DFT results

We ran PBEsol+D3 on gamma-InSe [R3m] and found that its mean atomic volume is 28.5 Å3/atom. We ran SCAN on TiTa2Al2 [P4/mbm] and found that its DOS within ~0.2 eV of E_F is 0.642 states/eV per atom. We ran DFT (PBEsol) on Ca1 O6 Ta1 V1 [Cm] (remark: doubtful) and found that its a-axis lattice constant is 10.74 angstrom and its angle between the a and c axes of the conventional cell is 100.9 degrees. When Ba2 Co1 Cu2 Ir3 [Pm] is calculated with DFT (PBEsol), the mean atomic volume is 21.6 Å3/atom. When InAl3P4 [Amm2] (at 3 GPa) is calculated with DFT (r2SCAN), the mean atomic volume is 21.0 Å3/atom. When Al4 Ga1 N2 P3 [I-4m2] is calculated with r2SCAN+SOC (remark: doubtful: the gap is so narrow that the bands may be inverted), the m_e* is 0.15 m_0. We ran AM05 on Al2 Co4 In1 Mn1 [Pmmm] and found that its DOS within ~0.2 eV of E_F is 0.568 states/eV per atom, its spin polarization near E_F is 49.20 % and its largest on-site spin moment is 2.728 Bohr magnetons. We ran rSCAN on O8 P2 Sr1 Zr1 [C2/m] and found that its calculated minimum direct band gap is 4.672 eV. We ran rev-vdW-DF2 on Cr1 Ru1 Ta1 Zr1 [P4mm] (remark: doubtful: it includes the strain energy of another functional's geometry) and found that its heat of formation is -0.24 eV/atom. When S1 Se2 Sr3 [P-3m1] (uniaxial [1-100] strain of +0.5%) is calculated with DFT (r2SCAN) (remark: without LO-TO splitting), the highest Γ-point phonon frequency is 234 cm-1. We ran DFT (r2SCAN) on B1 In1 P1 Sb1 [R3m] (uniaxial [0001] strain of -1%) and found that its a-axis lattice constant is 3.937 angstrom, its c-axis length is 19.48 angstrom, its density is 5.304 g/cm³, its mean nearest-neighbour distance is 2.193 angstrom, its shortest Sb–neighbor distance in the first coordination shell is 2.389 angstrom and its first-shell Sb bond distance (max.) is 2.389 angstrom. When Br6 K2 Lu1 Rb1 [R3] is calculated with hybrid DFT (HSE06), the calculated band gap is 5.68 eV. We ran DFT (PBEsol) on N2 Sr1 Ti1 [P4/nmm] and found that its mean atomic volume is 14.2 Å3/atom. We ran DFT (r2SCAN) on Al1 Gd1 Te2 [P1] and found that its calculated band gap is 0.00 eV. When Mo2 S1 Se2 Te1 [Pm] ((001) biaxial strain, ε = -2%) is calculated with rVV10, the minimum optical phonon frequency ω_min at the Γ point (imaginary modes negative) is 103.0 cm-1. When Sb1 Sc2 Se1 [R-3m] is calculated with hybrid DFT (HSE06), the minimum optical phonon frequency ω_min at the Γ point (imaginary modes negative) is 142.0 cm-1. When A15 Fe [Pm-3n] is calculated with PBEsol+DMFT, the maximum dynamically screened moment of a d shell in the paramagnetic state is 1.861 Bohr magnetons, the largest instantaneous d-shell magnetic moment is 2.412 Bohr magnetons and the m*/m_band is 4.580. When Sn1 Ti3 [Pm-3n] is calculated with hybrid DFT (HSE06), the calculated band gap is 0.00 eV. We ran hybrid DFT (HSE06) on Nb1 Ta2 [Fd-3m] (fixed ZrTa2 cell) and found that its calculated band gap is 0.00 eV. We ran DFT (LDA) on Ag6 As2 O6 S1 Se1 [R3] and found that its mean atomic volume is 16.4 Å3/atom. We ran vdW-DF-cx on omega-phase Ti (+2.4% uniaxial deformation along [1-100], cell otherwise fixed) (remark: doubtful: the average over energy may be far from the value at the Fermi level itself, and can even change the other way) and found that its DOS within ~0.2 eV of E_F is 1.029 states/eV per atom. When Al1 Nb1 O4 [P21212] is calculated with MS1, the heat of formation is -2.88 eV/atom. When Mg1 S2 Se2 Zn3 [R3m] (+1% uniaxial deformation along [0001], cell otherwise fixed) is calculated with DFT (LDA), the strain energy is 0.889 meV/atom and the σ_uniaxial (tensile > 0) is 1.345 GPa. We ran DFT (PBEsol) on MnSe [Cmc21] and found that its calculated band gap is 1.33 eV. When MnSe (NaCl type, Fm-3m) is measured, the band gap is 2.5 eV. When Ba2 Ge5 Pd2 Si1 [Amm2] is calculated with PET-OMat-S (machine-learned potential), the mean atomic volume is 22.0 Å3/atom. When Au3 In2 Zr2 [R-3m] is calculated with BEEF-vdW, the mean atomic volume is 22.6 Å3/atom. We ran hybrid DFT (HSE06) on Rb2H2Te [C2/c] and found that its calculated band gap is 3.88 eV. We ran HSE12s on K3 S2 Sb1 Se2 [Fmm2] and found that its calculated band gap is 2.91 eV. When As4 Be1 Si1 Sn1 Zn1 [I-4] is calculated with DFT (LDA), the mean atomic volume is 21.1 Å3/atom. When BaTiNb2O8 [P-3m1] is calculated with DFT (PBEsol), the C33 is 97.50 GPa, the C44 is 21.29 GPa, the Poisson's ratio from the Hill-averaged bulk and shear moduli is 0.331, the v_L (polycrystal) is 5.074 km/s, the transverse sound velocity v_t of the polycrystalline aggregate is 2.550 km/s and the Debye temperature (elastic) is 333.0 K. When C3 Ca1 Cd2 N6 [C2/m] is calculated with DFT (LDA), the calculated band gap is 2.60 eV. When TiNbCr4 [F-43m] is calculated with DFT (LDA), the DOS within ~0.2 eV of E_F is 0.679 states/eV per atom.